Simulation summary

Calculations on the surface reaction CH2CHCHC_ads → CHCHCHC_ads + H_ads on single-crystal Ru(0001) with rev-vdW-DF2 yield a C-H distance in the transition state (breaking bond) of 1.50 Å, a magnitude of the transition state's imaginary frequency (rigid slab) of 787 cm-1, a net Bader charge on the adsorbate in the transition state of -0.83 e and a zero-point correction to the forward barrier of -0.15 eV.